Calculated properties

CoYAs2 (space group #129) by r²SCAN => bare plasma frequency ω_pl 3.68 eV, √⟨v_F²⟩ 4.18 ×10⁵ m/s, product of electrical resistivity ρ and carrier mean free path λ 17.6 ×10⁻¹⁶ Ω m², lowest free-carrier plasma energy 1.98 eV, largest intraband plasma frequency 4.28 eV, ρλ product along the best axis 13.5 ×10⁻¹⁶ Ω m²
PuAuCsTe3 (space group #11) by r2SCAN+rVV10 => cell volume per atom 35.0 A^3/atom
C16H14I2N2 (space group #14) by r2SCAN+rVV10 => VB1–VB2 splitting 0.00 eV
RhCoZr4 (space group #97) by r²SCAN (remark: metallic, and in good metals electrons carry most of the heat) => bulk/shear modulus ratio 4.46, longitudinal acoustic velocity 4.51 km/s, shear wave velocity 1.87 km/s, average elastic wave velocity v_m 2.12 km/s, characteristic Debye temperature Θ 235 K, minimal lattice thermal conductivity (k_min) 0.64 W/mK